Calculations on Ru2FeGa in P4/mmm with DFT-r2SCAN yield a density of 10.27 g cm⁻³, an energy relative to competing phases of 50 meV/atom, an energy of cohesion of 5.20 eV atom⁻¹ and a N(EF) of 0.80 per eV per atom.
Calculations on CsMoF4 in P4/mmm with r2SCAN+U yield a density of 4.37 g cm⁻³ and an energy relative to competing phases of 17 meV/atom.
In the lab, MnB4 (monoclinic) shows a density of 4.45 g/cm³ (theoretical density from lattice). With DFT-r2SCAN, we obtain for MnB4 in Immm a density of 4.48 g cm⁻³, an energy relative to competing phases of 12 meV/atom, an energy of cohesion of 5.82 eV atom⁻¹ and a N(EF) of 0.06 per eV per atom.
With r2SCAN+U, we obtain for Tl2CdCoF6 in P4/mmm, no. 123 a density of 7.39 g cm⁻³ and an energy relative to competing phases of 4 meV/atom.
Calculations on Ag2Fe3O2F7 in Ima2, no. 46 with r2SCAN+U yield a density of 5.09 g cm⁻³ and an energy relative to competing phases of 36 meV/atom.
In experiments on Na2HPO4 (nahpolite, P21/m), the density is 2.58 g/cm³. Calculations on sodium phosphate dibasic in P21, no. 4 with DFT-r2SCAN yield a density of 2.61 g cm⁻³, an energy relative to competing phases of -5 meV/atom and an energy of cohesion of 4.58 eV atom⁻¹.
With DFT-r2SCAN, we obtain for Li3PtSn in R3m, no. 160 a density of 6.87 g cm⁻³, an energy relative to competing phases of 4 meV/atom, an energy of cohesion of 3.32 eV atom⁻¹ and a N(EF) of 0.20 per eV per atom.
Calculations on PaV2O6 in P-31m, no. 162 with DFT-r2SCAN yield a density of 6.81 g cm⁻³, an energy of cohesion of 6.75 eV atom⁻¹ and a N(EF) of 0.672 per eV per atom.
With DFT-r2SCAN, we obtain for yttrium orthoborate in R-3c, no. 167 a density of 4.13 g cm⁻³ and an energy of cohesion of 7.11 eV atom⁻¹.
Calculations on Nb7O11 in P-4m2, no. 115 with DFT-r2SCAN yield a density of 6.31 g cm⁻³, an energy of cohesion of 6.78 eV atom⁻¹ and a N(EF) of 0.22 per eV per atom.
With DFT-PBE, we obtain for Li5MnO3 in P21/m, no. 11 a density of 2.73 g cm⁻³, an energy relative to competing phases of 90 meV/atom and an energy of cohesion of 3.99 eV atom⁻¹.
With r2SCAN+U, we obtain for Ni2GaO4 in Fd-3m, no. 227 a density of 6.00 g cm⁻³, an energy relative to competing phases of 14 meV/atom and a N(EF) of 0.39 per eV per atom.
Calculations on LaNiIn4 in Cmcm, no. 63 with DFT-PBE yield a density of 7.71 g cm⁻³, an energy relative to competing phases of -14 meV/atom, an energy of cohesion of 3.44 eV atom⁻¹ and a N(EF) of 0.43 per eV per atom.
With DFT-r2SCAN, we obtain for AgBi2FeS5 in P2/m, no. 10 a density of 5.55 g cm⁻³ and an energy of cohesion of 3.37 eV atom⁻¹.
Experiment gives SnSe (Pnma) a density of 6.179 g/cm³. With HSEsol, we obtain for rocksalt tin(II) selenide a density of 6.27 g cm⁻³ and an energy relative to competing phases of 37 meV/atom.
Calculations on CoMnO3 in C2/m, no. 12 with PBE+U yield a density of 4.95 g cm⁻³ and a N(EF) of 0.20 per eV per atom.
In the lab, LiMnO2 (orthorhombic, Pmmn) shows a density of 4.2 g/cm³. With DFT-PBE, we obtain for lithium manganese dioxide in C2/m, no. 12 a density of 4.12 g cm⁻³, an energy relative to competing phases of 8 meV/atom and an energy of cohesion of 4.80 eV atom⁻¹.
Calculations on Ba3Hg2As4 in C2/m, no. 12 with DFT-PBE yield a density of 6.74 g cm⁻³, an energy relative to competing phases of -13 meV/atom, an energy of cohesion of 2.78 eV atom⁻¹ and a N(EF) of 0.093 per eV per atom.
With DFT-r2SCAN, we obtain for Na2SnCl4 in Imma, no. 74 a density of 2.54 g cm⁻³, an energy relative to competing phases of 52 meV/atom and an energy of cohesion of 3.16 eV atom⁻¹.
With DFT-r2SCAN, we obtain for MoRuSi in Pnma, no. 62 a density of 8.94 g cm⁻³, an energy relative to competing phases of 55 meV/atom, an energy of cohesion of 5.93 eV atom⁻¹ and a N(EF) of 0.50 per eV per atom.
Calculations on BeP2O5F2 in I213, no. 199 with r2SCAN+rVV10 yield a density of 1.15 g cm⁻³, an energy relative to competing phases of 38 meV/atom and an energy of cohesion of 5.32 eV atom⁻¹.
With DFT-r2SCAN, we obtain for MgAl2Se4 in R-3m, no. 166 a density of 3.79 g cm⁻³, an energy relative to competing phases of 27 meV/atom and an energy of cohesion of 3.86 eV atom⁻¹.
Calculations on LiThAs in I4/mmm, no. 139 with DFT-r2SCAN yield a density of 7.64 g cm⁻³, an energy relative to competing phases of 67 meV/atom, an energy of cohesion of 4.47 eV atom⁻¹ and a N(EF) of 0.41 per eV per atom.
Calculations on LiBe2BO4 in Pc with DFT-r2SCAN yield a density of 2.97 g cm⁻³, an energy relative to competing phases of 41 meV/atom and an energy of cohesion of 6.07 eV atom⁻¹.
As measured, Li2MoO3 (α, cubic, Fm-3m) has a density of 4.89 g/cm³ (X-ray density, X-ray diffraction). Calculations on lithium molybdate(IV) in C2/m, no. 12 with DFT-r2SCAN yield a density of 5.00 g cm⁻³, an energy relative to competing phases of 51 meV/atom, an energy of cohesion of 5.06 eV atom⁻¹ and a N(EF) of 0.03 per eV per atom.
With DFT-r2SCAN, we obtain for ZrMn4ZnGa2 in I41/amd a density of 7.11 g cm⁻³, an energy of cohesion of 3.41 eV atom⁻¹ and a N(EF) of 0.58 per eV per atom.
With DFT-PBE, we obtain for BaSb2 in P21/m, no. 11 a density of 5.84 g cm⁻³, an energy relative to competing phases of -7 meV/atom, an energy of cohesion of 3.17 eV atom⁻¹ and a N(EF) of 0.137 per eV per atom.
Calculations on Ba3Hf3O6(BO3)2 in P-62m with DFT-PBE yield a density of 6.62 g cm⁻³, an energy relative to competing phases of 13 meV/atom and an energy of cohesion of 6.87 eV atom⁻¹.
Calculations on Cs2AgAu in Fm-3m with r2SCAN+rVV10 yield a density of 6.14 g cm⁻³ and an energy of cohesion of 2.22 eV atom⁻¹.
Calculations on CsMnTe2 in C2/c, no. 15 with DFT-PBE yield a density of 4.55 g cm⁻³ and an energy of cohesion of 2.93 eV atom⁻¹.
With DFT-r2SCAN, we obtain for Mn3MoO6 in R3, no. 146 a density of 5.34 g cm⁻³ and an energy of cohesion of 5.28 eV atom⁻¹.
With DFT-r2SCAN, we obtain for LiScZr2O6 in Pmn21, no. 31 a density of 4.52 g cm⁻³, an energy relative to competing phases of 34 meV/atom and an energy of cohesion of 6.91 eV atom⁻¹.